Compound & System & Functional & Remark & ε(0/-2) − E_VBM, 4H-SiC [eV] & EC − E(0/-2) for 4H-SiC [eV] & Fermi level above the amorphous SiO2 VBM at which charge states 0 and -2 have equal formation energy [eV] & (0/-2) charge transition level below the CBM of amorphous SiO2 [eV] \\
\hline
a C vacancy near the interface of SiO2 on 4H-SiC(1-100) & 2.0 Å into the 4H-SiC from interface 1, at a site bonded to 4 Si & DFT-HSE06 & one site in one model; this method missed its lab check & 2.89 & 0.25 & 5.04 & 2.43 \\